InTiTaO6 (space group P2_1/c, monoclinic)
functional: HSE06 hybrid DFT
computed band-gap energy: 5.05 eV

ordered In1.5Al0.5Se2.5S0.5 (space group P1, triclinic)
functional: GW (G₀W₀@r²SCAN)
computed band-gap energy: 2.32 eV

Ag2HgBr4 (space group I-4)
functional: DD-r²SCANH with spin-orbit coupling
computed band-gap energy: 3.12 eV

ZnWN2 (space group P6_3mc, hexagonal)
functional: HSE06 hybrid DFT
computed band-gap energy: 0.59 eV

Na4Bi2Te (space group I4/mmm, tetragonal)
functional: optB86b-vdW
computed band-gap energy: 0.00 eV

Ra2ScAsO6 (space group Fm-3m, cubic)
functional: G0W0 with spin-orbit coupling
computed band-gap energy: 4.80 eV

SbAs3S6 (space group Pc, monoclinic)
functional: HSE06 hybrid DFT
computed band-gap energy: 2.56 eV

Ca2AsI (space group R-3m, rhombohedral)
functional: G0W0 with spin-orbit coupling
computed band-gap energy: 2.88 eV